| compound | symmetry | case | method | work function [eV] |
|---|---|---|---|---|
| WRe2Fe2CoP3 | Pnma | (011) surface | r2SCAN | 4.43 |